compound  symmetry  case  method  remark  magnetic moment [μB per atom]
Hf2VSe3Te3  Cm, #8  -  r2SCAN+D3(BJ)  -  0.2
Y8RuCu2  -  (110)-cut slab, slab thickness of about 10 Å, indexed in the ordered cell, Y atoms nearest the surface replaced with Gd  r2SCAN  -  0.8
V4AlSe8  F-43m, #216  (001)-oriented surface, d_slab = 15.1 Å  r2SCAN  -  0.5
Mn2Ta2O7  C2/m  -  MVS  not the ground state  0.9
MnCoPd2Ni6  C2, #5  -  BEEF-vdW  -  1.0
KV2Br6  P-31m  -  HSE06  -  0.6
WRhNi6  I4/mmm, #139  (100)-oriented surface, d_slab = 9.1 Å  LDA  -  0.0
Mn8Co  I4/mmm, #139  (101)-oriented surface, d_slab = 9.4 Å  PBEsol  doubtful  0.3
CaCo2P2  P4/nmm, #129  (100)-oriented surface, d_slab = 3.8 Å  PBEsol  -  0.2
LaTiGe  P4/nmm, #129  -  PBEsol+SOC  doubtful  0.0
melilite-type Ba2CuGe2O7  -  (100)-oriented surface, d_slab = 4.2 Å  HSE06  -  0.1
EuFeO3  Pnma, #62  (100)-oriented surface, d_slab = 5.3 Å  HISS  not the ground state; doubtful: the result may owe much to the strain of another method's geometry  1.8
Pd8Ag  -  (100)-cut slab, roughly 8 Å in thickness, a {110} face of the cubic parent, outermost palladium substituted with cobalt  r2SCAN  -  0.9
Cr2TeO6  -  (001) film, about 9 Å thick, with S for the outermost O  PBEsol  -  0.4
Sc3Mn2IrSn2Ge  Pm, #6  -  r2SCAN  -  0.8
CeCoSb2  P4/nmm, #129  (100)-oriented surface, d_slab = 6.5 Å  PBEsol+SOC  -  0.1
Hf2MnRh  -  (110)-cut slab, t ≈ 9 Å, outermost Mn atoms replaced with Fe  PBEsol  -  0.1
Fe4Pd3Ni  C2/m, #12  -  r2SCAN+rVV10  -  1.7
CaMn2Sb2  P-3m1, #164  -  LDA  not the ground state  1.2
CrCoB  Fmmm, #69  -  PBEsol  -  0.3
Co4InO8  F-43m, #216  (001)-oriented surface, d_slab = 4.1 Å  r2SCAN  -  0.1
CoIn2Te4  C2, #5  -  HSE06  -  0.4
Rh2CoAl  -  (11-20)-cut slab, t ≈ 8 Å, outermost Al atoms replaced with Ga  PBEsol  -  0.4
NpN  Fm-3m, #225  (001)-oriented surface, d_slab = 9.6 Å  HISS  doubtful: the cells may be in different spin or electronic states, so their differences needn't come from the stated change  1.8
Ni2Ge3O8  C2/m, #12  (110)-oriented surface, d_slab = 9.8 Å  vdW-DF2  -  0.3
Fe2C  Pbcm, #57  (010)-oriented surface, d_slab = 4.9 Å  PBEsol  -  1.0
ordered Zr0.5Ti0.5Mn2  P-3m1, #164  (10-10)-oriented surface, d_slab = 4.1 Å  r2SCAN  doubtful  1.6
Y4Ni2Si3Ge  Cm, #8  -  r2SCAN  -  0.1
PdNi4  I4/m, #87  (110)-oriented surface, d_slab = 12.0 Å  r2SCAN  -  0.7
MgPt2Ni  I4/mmm, #139  -  HSE06  -  0.4
FeSb2F8  C2/m, #12  -  r2SCAN  -  0.4
hexagonal U3O8  -  -  LDA+U  -  0.2